{"compound": "VNbMoP3", "space_group": "R3", "system": "+1.6% biaxial strain in the (0001) plane, other dimensions held", "method": "GGA-PBEsol", "softest optical mode frequency at q = 0 (negative if unstable) [1/cm]": 195.7}
{"compound": "MgFeF6", "space_group": "R-3", "system": "+1.6% biaxial strain in the (0001) plane", "method": "r²SCAN", "softest optical mode frequency at q = 0 (negative if unstable) [1/cm]": -675.1}